Computed values

1. β-silicon nitride, substitutional P on the Si site complexed with substitutional C on the Si site (P_Si–C_Si), charge +1: r2SCAN (remark: such values missed their lab check) initial-state N 1s core-level shift ΔE_B with respect to the perfect crystal for the atom at 1.2 Å from the defect centre -0.59 eV, initial-state N 1s core-level shift ΔE_B with respect to the perfect crystal for the atom at 1.8 Å from the defect centre 2.05 eV, average initial-state N 1s core-level shift (CLS, binding-energy scale) from pristine bulk for 2 atoms in the shell 2.5 Å from the defect center, lower in value of the shell's 2 environments 1.07 eV, initial-state ΔE_B(N 1s) w.r.t. perfect crystal (avg. of 2 atoms at r = 2.5 Å from defect center, higher-valued of 2 site types at this r) 1.88 eV, Si 2p binding-energy shift from the defect-free crystal in the initial-state approximation (average of 2 atoms 3.0 Å from the defect center) 0.73 eV, Si 2p binding-energy shift from the defect-free crystal in the initial-state approximation (average of 2 atoms 3.1 Å from the defect center) 0.89 eV